Simulation summary

Q: What does RPBE//r2SCAN+rVV10 give for a neutral N atom on Si's site in SiC (4H polytype, (0001) face, H-covered) (simulation cell of area 0.98 nm²) (remark: r2SCAN+rVV10 missed its lab check; the dopant has lost some of that site's bonds)?
A: The segregation energy from the fifth atomic layer to the top atomic layer, with that site's H gone to the gas as ½ H2 (negative if favourable) is -2.23 eV.

Q: What does r2SCAN+rVV10 give for a neutral O atom on C's site in SiC (4H polytype, (0001̄) face, H-covered) (simulation cell of area 0.98 nm²) (remark: this method missed its lab check; a state is metallic, and so sensitive to the k-mesh; includes a rearrangement of the surface)?
A: The segregation energy from the fifth atomic layer to the top atomic layer, with that site's H gone to the gas as ½ H2 (negative if favourable) is -1.37 eV.